When the second intermediate in the aqueous cleavage of the In-P bond of In(OH)2(H2O)-PH2 (a cluster model of InP) by HCl (3 further explicit waters, etchant at 1 mol/L, its parts already together, a path on which the metal first binds the new group; at this point: with the bond whole and a new group other than water on the metal) is calculated with B3LYP-D4/C-PCM, the interatomic distance r(In-P) for the bond to the departing group is 2.762 Å, the interatomic distance between In and Cl in the new bond is 2.512 Å and the angle of the new bond relative to the bond to the leaving group is 93 degrees.
When tetrakis(dimethylamido)hafnium adsorbed on a full inhibitor layer of benzotriazole (bound by benzotriazole + NH2* → C6H4N3* + NH3; 3.4 per nm²), less one molecule per cell, on a-Si₃N₄ with an areal density of 4.3 per nm² for NH₂ and 4.3 per nm² for NH (1.16 nm² periodic slab model) is calculated with r2SCAN+rVV10 (remark: one patch of a glass that a learned potential made; the slab has a lower form), the minimum H(molecule)–N(inhibitor) distance is 2.50 Å, the vertical position of the precursor's Hf atom relative to the topmost non-hydrogen atom of the unperturbed layer, positive above is -0.2 Å and the Bader net charge of the adsorbate is 0.00 e.
We ran r2SCAN meta-GGA on K interstitial migration in cubic diamond (C) (path: the lowest for long-range travel, charge +1) (remark: this method missed its lab check) and found that its ΔVm (> 0 if the migration barrier rises under compression) is 1.9 Å^3, its dE_m/dε for in-plane biaxial strain, (001) plane (ε > 0 in tension, min. over orientations) is -157 meV/%, its rate of change of the diffusion barrier with equibiaxial tensile strain in the (001) plane, highest value over orientations is 31 meV/%, its minimum strain derivative of the migration barrier over orientations, uniaxial stress along [110] (tensile strain positive) is -449 meV/% and its maximum strain derivative of the migration barrier over orientations, uniaxial stress along [110] (tensile strain positive) is 294 meV/%.
When the gas-phase dissociative electron attachment e⁻ + YHEt2 → YHEt⁻ + C2H5 is calculated with r2SCAN-D4//ωB97X-D3(BJ) (remark: not checked against measurements), the reaction threshold energy from thermochemistry at 0 K is 1.94 eV.
We ran harmonic transition-state theory on RPBE//rev-vdW-DF2 on the decomposition of adsorbed cyclo[CH₂CH₂CH₂CH₂CH₂CH₂CHCH] to adsorbed cyclo[CH₂CH₂CH₂CHCH₂CH₂CHCH] and adsorbed H on Si-terminated PtSi(011) (cell axes b < a < c) and found that its log10 of the forward rate coefficient in s⁻¹ at 200 °C is -14.1, its log10 of the forward rate coefficient in s⁻¹ at 300 °C is -9.4, its log10 of the forward rate coefficient in s⁻¹ at 400 °C is -6.1, its log10 of the reverse rate coefficient in s⁻¹ per surface site at 300 °C, for unit coverages of the reacting species is -6.4 and its log10 of the probability of reaction per surface impingement from the gas at 300 °C is -20.4.
When diethyl sulfide adsorbed on amorphous SiO2 with 4.1 OH per nm² (1.45 nm² cell) is calculated with HSE06-D3(BJ)//r2SCAN+rVV10 (remark: not checked against measurements; one patch of a glass that a learned potential made; the slab has a lower form), the energy change on adsorption of the intact molecule (negative if bound) is -1.10 eV.
When the gas-phase dissociative electron attachment e⁻ + Si(NEtMe)(OMe)3 → Si(NEtMe)(OMe)2⁻ + OCH3 is calculated with ωB97M-V//ωB97X-D3(BJ) (remark: not checked against measurements), the reaction threshold energy from thermochemistry at 0 K is 3.89 eV.
When the intermediate structure of antiparallel bilayer SnSe₂ halfway between its AbC-AcB and AbC-BaC states (under -2% biaxial strain, stacking listed bottom to top, anions in uppercase) is calculated with rev-vdW-DF2 (remark: not checked against measurements; sensitive to the choice of valence shells), the ΔE vs. AbC AcB stacking is 21.55 meV per unit cell and the perpendicular distance between facing atomic planes of neighbouring layers is 3.117 Å.
When CH₃C(CH₃)NH* → CH₃C(CH₃)N* + H* on Mo(110) is calculated with r2SCAN+rVV10//rev-vdW-DF2 (remark: not checked against measurements), the ΔE_rxn (species adsorbed separately) is -1.14 eV.
We ran HSE06 on r2SCAN geometries on an O atom (bonded to 2 In, 1 Ga and 1 Zn; 3.70 Å from the defect) at interstitial H (charge -1; as H on metal; nearest metals Ga at 1.6 Å, Zn at 2.3 Å, Zn at 2.5 Å, In at 3.1 Å and Ga at 3.1 Å) in InGaZnO₄ (amorphous, quench rate = 270 K/ps) (remark: such values missed their lab check; a learned potential made the glass; usually not the lowest form at this charge) and found that its C_Q(¹⁷O) is 1.73 MHz.
When an isolated pair of neutral P and Ru atoms (lowest electronic state found, relative to the separate atoms) is calculated with scalar-relativistic ωB97M-V (remark: not checked against measurements), the interatomic potential at 1.1 Å is 59.89 eV, the interatomic potential at 1.2 Å is 35.72 eV, the interatomic potential at 1.3 Å is 20.47 eV, the interatomic potential at 1.4 Å is 10.87 eV, the interatomic potential at 1.5 Å is 4.821 eV and the interatomic potential at 1.6 Å is 1.076 eV.
When SiH3(NMe2) adsorbed on bare AlN(10-10) (adsorbed as the whole molecule, 1.08 per square nanometre) is calculated with r2SCAN+rVV10 (remark: at best metastable, as a reacted form is lower in r2SCAN+rVV10), the substrate deformation energy E_def,sub is 1.31 eV, the distortion energy of the adsorbate, E_dist,ads is 3.23 eV, the E_int between the deformed adsorbate and surface is -6.69 eV and the non-local dispersion part of the adsorption energy is -0.45 eV.
When the gas-phase reaction W(NtBu)2(NMe2)2 → W(NtBu)2H(NMe2) + MeN=CH2 is calculated with transition-state theory on r2SCAN-D4//PBE0-D3(BJ) (remark: not checked against measurements), the log10 of the high-pressure-limit rate constant in s⁻¹ at 200 °C is -10.3, the log10 of the high-pressure-limit rate constant in s⁻¹ at 300 °C is -6.3 and the log10 of the high-pressure-limit rate constant in s⁻¹ at 400 °C is -3.5.
When CH₂ surface species on an MoSi₂(112) slab (tetragonal, Si-terminated) is calculated with r2SCAN+rVV10//rev-vdW-DF2 (remark: the same calculation in rev-vdW-DF2 missed its lab check), the formation energy (reference species: CH₄(g), H₂(g)) is 0.59 eV.
We ran optB88-vdW//PBE0-D3(BJ) on the gas-phase reaction SiH3OC(CF3)(CHC(CF3)(O)) → SiHOC(CF3)(CHC(CF3)(O)) + H2 (remark: not checked against measurements; a ground state's spin is unsure) and found that its heat of reaction, ΔH, at 298 K is 94.2 kJ mol⁻¹.
We ran ωB97X-D3(BJ) on gaseous GaCl(PH3)⁺ (doublet, cation of: chloro(phosphine)gallium) and found that its zero-point energy is 0.770 eV, its lowest harmonic vibrational frequency is 37 1/cm and its maximum harmonic wavenumber ν̃_max is 2562 1/cm.
When thermal ALD of Ru on Ru(0001) from Ru(CH2CHCHCH2)(CO)3, then CH3CH(CH3)OH (doses: 10 Pa for 2 s then 100 Pa for 10 s, with 5 s purges) is calculated with a mean-field microkinetic model on rev-vdW-DF2 (worse than guessing on published processes) (remark: this model missed its lab check; the precursor already loosens a ligand as it lands; the model has no sink for the precursor's carbon, so any that stays limits growth; no growth of Ru, with solid C favoured; that may be false, as this functional puts deposition too far uphill), the net GPC (Ru, 100 °C) is 0.00 atoms/nm², the net GPC (Ru, 200 °C) is 0.00 atoms/nm², the net GPC (Ru, 300 °C) is 0.00 atoms/nm² and the net GPC (Ru, 400 °C) is 0.00 atoms/nm².
We ran PBEsol ΔSCF on HSE06 geometries on an In atom (bonded to 5 O at 2.08 to 2.24 Å; 6.5 Å into the amorphous InGaZnO4 from the interface) in a stack of simulation model 2 of a non-crystalline SiO₂ layer over non-crystalline InGaZnO₄ (remark: atoms' shifts narrowly missed their lab check; one small model of the interface) and found that its In 3d CLS vs. mean BE inside a-InGaZnO₄ is -0.18 eV, its initial-state component of the indium 3d chemical shift from the mean peak position inside the amorphous InGaZnO₄ is -0.17 eV and its final-state (relaxation) component of the In 3d chemical shift referenced to the mean peak position inside the amorphous InGaZnO₄ is -0.01 eV.
We ran r2SCAN+rVV10 on a free-standing wurtzite (P6_3mc) ZnO(0001) slab with 2 cation layers (cell: 2×2, cell area: 36 Å², adsorbates per cell: 2 × (F⁻ on positive face + H⁺ on negative face)) (remark: not checked against measurements) and found that its CN_eff (cation layer 1 from the polarization's positive face) is 4.3 and its CN_eff (cation layer 2 from the polarization's positive face) is 3.8.
When Hf(Ti) in tausonite (TiSrO₃) is calculated with r2SCAN meta-GGA, the shortest Hf–O bond length, q = 0 is 2.02 Å and the Hf off-site displacement, q = 0 is 0.01 Å.
We ran r2SCAN+rVV10//rev-vdW-DF2 on SiH₃* → SiH₂* + H* on Ni(111) (remark: not checked against measurements) and found that its ΔE_rxn (species adsorbed separately) is -0.22 eV.
We ran rev-vdW-DF2 on Ni(CH3C(CH2)CH3)(tmeda)Cl adsorbed on Al/Ni-terminated NiAl(110) (tmeda: tetramethylethylenediamine) (remark: this method missed its lab check) and found that its E_form (ref. Ni(s), CH₄(g), NH₃(g), HCl(g), H₂(g)) is 7.46 eV.
We ran rev-vdW-DF2 on Cu(hfac)2 adsorbed on Al-terminated θ-CuAl2(001) precovered with 0.5 hfac per nm² (1.83 nm² cell, hfac: hexafluoroacetylacetonate) (remark: an adsorbed state may be short-lived; it may split as it lands) and found that its q_ads (Bader) is -4.97 e, its Δφ on adsorption is 0.12 eV and its wavenumber of the stiffest harmonic adsorbate mode is 3099 1/cm.
When an extra Sb atom in organosilicate glass (SiCOH) with CH2 as a quarter of its bridges (mean over cells' lowest sites) is calculated with HSE06 on r2SCAN geometries (remark: not checked against measurements; the glass is a bond-switching model), the (+2/+1) level relative to the valence band maximum is 0.36 eV, the (+1/0) level relative to the valence band maximum is 2.42 eV and the (0/−1) level relative to the valence band maximum is 4.73 eV.
We ran scalar-relativistic Hartree-Fock on an isolated pair of neutral Be and La atoms (lowest electronic state found, classical scattering by the repulsive part of the potential, by centre-of-mass energy) (remark: not checked against measurements) and found that its momentum transfer cross-section σmt at a collision energy of 100 eV is 2.84 Å², its momentum transfer cross-section σmt at a collision energy of 300 eV is 1.48 Å², its momentum transfer cross-section σmt at a collision energy of 1000 eV is 0.646 Å² and its momentum transfer cross-section σmt at a collision energy of 3000 eV is 0.263 Å².
When SiF₂CH₃ adsorbate on NbSi₂(101̄2), Si-terminated is calculated with rev-vdW-DF2 (remark: this method missed its lab check), the E_form using CH₄, SiH₄, HF and H₂ gases as references is -2.96 eV.
We ran LAK on r2SCAN geometries on a Zn atom (bonded to 4 O at 1.96 to 2.03 Å) (the higher in coupling of 2 such) in amorphous In-Zn-O with In:Zn = 1:3 (pristine, quenched model 4) (remark: such values missed their lab check; a learned potential made the glass) and found that its ⁶⁷Zn NQCC (C_Q) is 21.7 MHz.
When a Se vacancy with added H near the interface of amorphous HfO2 on monolayer WSe2 (1.6 Å from interface 1 in monolayer WSe₂) is calculated with HSE06+D3(BJ) (remark: one site in one model), the net spin moment, q = -3 is 0.00 μ_B, the minimum bond length at the H atom (H–W bond), charge state -3 is 1.721 Å and the intrinsic atomic orbital (IAO) partial charge of H in charge state -3 is -0.21 e.
When a Zn atom (bonded to 3 O and 1 H; to 4 O without the defect; 1.72 Å from the defect) at interstitial H (charge -1; as H on metal; nearest metals Zn at 1.7 Å, Zn at 1.7 Å, Zn at 2.8 Å, Ga at 2.8 Å and Zn at 3.1 Å) in amorphous Ga-Zn-O with Ga:Zn = 1:2 is calculated with r2SCAN meta-GGA (remark: such values missed their lab check; a learned potential made the glass; usually not the lowest form at this charge; the sign means little, as η is near 1), the ⁶⁷Zn NQCC (C_Q) is -18.4 MHz and the EFG tensor asymmetry is 0.93.
We ran HSE06 hybrid DFT on C on Si's site near the interface of SiO2 on 4H-SiC(1-100) (2.0 Å into the 4H-SiC from interface 1, at a site bonded to 4 C) (remark: one site in one model) and found that its net spin moment, q = -1 is 1 μ_B, its C–C bond length, the shortest bond of the C atom, in charge state -1 is 1.554 Å, its intrinsic atomic orbital (IAO) partial charge of C in charge state -1 is -0.01 e and its Hirshfeld spin population of the most spin-polarized atom, C, charge state -1 is 0.47 μ_B.
When the reaction SiCl3CH3(g) → SiCl2CH3* + Cl* (dissociative adsorption) at two neighbouring atoms of a step's edge (bare Si and bare Si) on 4H-polytype SiC, (0001̄) surface with bilayer steps, remaining dangling bonds terminated by H (2.62 nm² simulation cell) is calculated with transition-state theory on RPBE//r2SCAN+rVV10 (remark: r2SCAN+rVV10 missed its lab check on barriers; a barrierless path may exist; a higher saddle may lie on the way; a spin crossing wasn't calculated; a structure isn't fully relaxed; its electronic state is in doubt), the lg(r/s⁻¹) per free surface site, gas → TS, 1 Torr, 1100 °C is -1.0, the lg(r/s⁻¹) per free surface site, gas → TS, 1 Torr, 1350 °C is -0.5 and the lg(r/s⁻¹) per free surface site, gas → TS, 1 Torr, 1600 °C is 0.0.
We ran RPBE//r2SCAN+rVV10 on the removal of one surface atom as SiH4(g) on H-adsorbed Si(111) (θ = 5.2 H/nm², clean starting surface: 2×2 with adatoms and rest atoms) (in-plane supercell area: 1.53 nm2) (remark: not checked against measurements; a rebuilt layer, which a real surface needn't reach; an upper bound) and found that its removal energy at the easiest site found, with any ligands taken from the surface is 4.59 eV.